Calculated properties

When CrReO4 (chromium rhenium oxide) [P2/c] is calculated with r2SCAN+U, the formation energy is -2.00 eV/atom.
We ran DFT-r2SCAN on GaNbO2 [P-6m2] and found that its formation energy is -2.02 eV/atom.